{"formula": "α-quartz SiO2", "sg": "P3221", "case": "As on O's site, net spin 0 μB at charge +3 and 1 μB at charge +2", "xc": "DD-r2SCAN", "remark": "it has rearranged away from the named sites; a lower electronic state was found; an unsure charge correction; one vibration describes it poorly; a lower state was found; such values missed their lab check", "S (q = +3, from the q = +2 geometry)": 52, "effective phonon energy at charge +3, +3/+2 configuration coordinate [meV]": 31, "S (q = +2, from the q = +3 geometry)": 110, "effective phonon energy at charge +2, +3/+2 configuration coordinate [meV]": 19, "PL band width W(0 K) for electron capture by the +3 state [eV]": 0.61, "photoluminescence linewidth at 0 K for recombination of a valence-band hole with the defect in charge state +2 [eV]": 0.53}
{"formula": "GaN (wurtzite), Sc content 16.7% of cation sites", "case": "(0001) epitaxial film, biaxial strain of 0%, alloy modelled by one Ga₄₀Sc₈N₄₈ SQS, spatially uniform P reversal passing through hexagonal BN-like layers", "xc": "LDA", "remark": "the same calculation in r2SCAN+rVV10 missed its lab check; real films switch at far lower fields", "intrinsic Ec from the steepest slope of the path (forward) [MV/cm]": 34.9, "intrinsic coercive field from max. dE/dP along the path, backward switching [MV/cm]": 35.2}
{"formula": "gaseous Si(SiH3)F", "case": "name: fluoro(silyl)silicon", "xc": "ωB97M-V//ωB97X-D3(BJ)", "Si 3p weight in the excess-electron MO of the relaxed anion [%]": 85, "H 1s weight in the excess-electron MO of the relaxed anion [%]": 6, "F 2p weight in the excess-electron MO of the relaxed anion [%]": 5, "rms radius of the added electron's orbital at the anion equilibrium geometry [Å]": 2.0}
{"formula": "intermediate of the gas-phase ligand exchange Ti(N(CH3)2)4 + AlH(CH3)2 → TiH(N(CH3)2)3 + Al(N(CH3)2)(CH3)2", "case": "singlet state, old and new bonds both present", "xc": "ωB97X-D3(BJ)", "Al–N separation for the bond created by the reaction [Å]": 1.93, "Al–N Mayer BO (bond made in the reaction)": 0.57}
{"formula": "atomic Cl adsorbed on Ni-terminated δ-Ni2Si(100) (axes b < a < c)", "xc": "r2SCAN+rVV10//rev-vdW-DF2", "remark": "the same calculation in rev-vdW-DF2 missed its lab check", "adsorption energy E_ads (negative = bound) [eV]": -3.69, "ΔEf [HCl(g)/H₂(g) reference] [eV]": -1.42}
{"formula": "H₃PO₄-promoted Si–N hydrolysis of the silicon nitride model cluster Si(NHSiH₃)₂F-NHSiH₃ in water", "case": "associative attack at 1 molar etchant, with 3 more water molecules included explicitly", "xc": "LC-ωPBE-D3(BJ)/SMD//B3LYP-D4", "remark": "this method missed its lab check; the change with temperature is unreliable; ωB97M-V's Si-N barriers are far below those from measured etch rates", "lg(k/s⁻¹) per bond from Eyring theory at 80 °C and c(etchant) = 1 mol/L": 3.1, "lg(k/s⁻¹) per bond from Eyring theory at 160 °C and c(etchant) = 1 mol/L": 4.6}
{"formula": "HCl-induced splitting of TaO(OH)₂-OTaO(OH)₂ (Ta₂O₅ model cluster) at its Ta–O bond under aqueous conditions", "case": "with 3 extra waters treated explicitly, 1 mol L⁻¹ preassembled etchant, metal first coordinates the incoming group", "xc": "LC-ωPBE-D3(BJ)/SMD//B3LYP-D4", "remark": "this method missed its lab check; the change with temperature is unreliable; rough, as its top isn't a saddle; the metal has fewer neighbors than in many solids, so may react far more easily than its film; the metal may hold too few waters; ωB97M-V's barriers on metals are below measured ones; forms with a further bridge, which can be much lower, were left out", "log10 of the Eyring rate constant per bond (s⁻¹) at 80 °C and 1 M preassociated etchant": 7.5}
{"formula": "Al3 Ni2", "sg": "P3̄m1", "case": "Mg replacing Al (Mg_Al), Al 1a site", "xc": "RPBE", "remark": "not checked against measurements", "formation energy relative to the most stable Mg site in the extreme Ni-rich limit, where a native defect has zero formation energy [eV]": 0.08, "formation energy relative to the most stable Mg site in the extreme Al-rich limit, where a native defect has zero formation energy [eV]": 0.35, "formation energy relative to the most stable Mg site, at the midpoint of the chemical potential range [eV]": 0.08}
{"formula": "amorphous InGaZnO₄ quenched at 270 K/ps", "case": "Zn atom (bonded to 4 O at 1.93 to 2.09 Å), quenched structure 8, no defects", "xc": "r2SCAN", "remark": "such values missed their lab check; a learned potential made the glass", "⁶⁷Zn C_Q [MHz]": 26.4, "quadrupole asymmetry parameter η": 0.59}
{"formula": "bare RuAl(110)", "case": "C atom (bonded to 3 H and C) of intact adsorbed Pt(MeCp)Me3, coverage 1.00 per nm²", "xc": "r2SCAN on r2SCAN+rVV10 geometries", "remark": "partly dissociated, with a bond stretched by over 18%; at best metastable, as a reacted form is lower", "Bader effective charge of carbon in the ground state [e]": -0.03, "Bader atomic charge q(C) in the core-hole final state, hole charge counted [e]": -1.11, "Bader electrons gained by the adsorbate upon core-hole creation (overestimates the charge transfer)": 0.64}
{"formula": "isolated system of one neutral iron atom and one neutral cadmium atom", "case": "lowest potential curve found, separated-atom asymptote set to zero", "xc": "scalar-relativistic MP2", "remark": "not checked against measurements", "interatomic potential at 0.8 Å [eV]": 348.7, "interatomic potential at 0.9 Å [eV]": 218.7, "interatomic potential at 1 Å [eV]": 141.6, "interatomic potential at 1.1 Å [eV]": 92.57, "interatomic potential at 1.2 Å [eV]": 60.05, "interatomic potential at 1.4 Å [eV]": 26.20}
{"formula": "Si₀.₇₅Ge₀.₂₅(001)-(2×1), clean surface", "case": "reaction Si2H6(g) → Si2H5* + H* (dissociative adsorption) at the two atoms of one dimer (bare Si and bare Si), 2.41 nm² surface cell", "xc": "transition-state theory on rev-vdW-DF2//r2SCAN+rVV10", "remark": "r2SCAN+rVV10 missed its lab check on barriers; one random arrangement of the alloy", "log10 r (r in s⁻¹ per free site), from the gas phase at 1 Torr and 400 °C": 3.0, "log10 r (r in s⁻¹ per free site), from the gas phase at 1 Torr and 600 °C": 2.6, "log10 r (r in s⁻¹ per free site), from the gas phase at 1 Torr and 800 °C": 2.4, "log10 r (r in s⁻¹ per free site), from the gas phase at 1 Torr and 1000 °C": 2.3, "log10 k (s⁻¹) for barrier crossing from the adsorbed state, 400 °C": 9.7, "log10 k (s⁻¹) for barrier crossing from the adsorbed state, 600 °C": 10.1}
{"formula": "gas-phase ligand-exchange reaction MoO₂I₂ + Si₂H₆ → MoH(O)₂I + SiH₃SiH₂I", "xc": "transition-state theory with Eckart tunneling on ωB97M-V//ωB97X-D3(BJ)", "remark": "not checked against measurements", "log10 of the reaction efficiency k/k_coll at 100 °C in the high-pressure limit": -20.8, "log10 of the reaction efficiency k/k_coll at 200 °C in the high-pressure limit": -17.6, "log10 of the reaction efficiency k/k_coll at 300 °C in the high-pressure limit": -15.4, "log10 of the reaction efficiency k/k_coll at 400 °C in the high-pressure limit": -13.9}
{"formula": "C", "sg": "Fd3̄m", "case": "N at a substitutional site (N_C), charge-state-specific ground-state geometry", "xc": "HSE06", "formation energy change ΔE_form at the VBM for defect charge +1 and a -1.5% hydrostatic change in cell volume [meV]": -14, "formation energy change ΔE_form at the VBM for defect charge +1 and a +1.5% hydrostatic change in cell volume [meV]": 14, "formation energy relative to the unstrained crystal at -2% biaxial strain in the (001) plane, most stable orientation, defect charge +1, Fermi energy at the valence band edge [meV]": 106, "formation energy relative to the unstrained crystal at +2% biaxial strain in the (001) plane, most stable orientation, defect charge +1, Fermi energy at the valence band edge [meV]": 280, "ΔE_form (-1% strain, uniaxial stress ∥ [110], q = +1, EF at VBM, most stable orientation) [meV]": 43, "ΔE_form (+1% strain, uniaxial stress ∥ [110], q = +1, EF at VBM, most stable orientation) [meV]": 70}
{"formula": "clean AlN(10-10)", "case": "reaction Al(CH3)3(g) → Al(CH3)2* + CH3* (dissociative adsorption; Al(CH3)2 goes to the N atom and CH3 to the Al atom) at two bonded surface atoms (bare Al and bare N), 1.23 nm² cell", "xc": "transition-state theory on HSE06-D3(BJ)//r2SCAN+rVV10", "remark": "r2SCAN+rVV10 missed its lab check on barriers", "log10 k (s⁻¹) for barrier crossing from the adsorbed state, 1100 °C": 12.0, "log10 k (s⁻¹) for barrier crossing from the adsorbed state, 1350 °C": 12.0, "log10 k (s⁻¹) for barrier crossing from the adsorbed state, 1600 °C": 12.1}
{"formula": "N DB with three Ga back bonds near the Si₃N₄/Al₀.₂₅Ga₀.₇₅N interfaces on the polar faces", "case": "0.9 Å into the Al0.25Ga0.75N from interface 2, the N face, (000-1), of Al0.25Ga0.75N against Si3N4, total charge 0, reaction: N-H + H′2 → N-H′ + HH′", "xc": "r2SCAN + harmonic transition-state theory", "remark": "one path at one site in one model; an end point may not be fully relaxed; more than one step, with one saddle converged; only H's modes are counted; no tunnelling; not checked against measurements", "hydrogen/deuterium rate ratio of the forward reaction at 125 °C": 2.2, "hydrogen/deuterium rate ratio of the forward reaction at 400 °C": 2.1}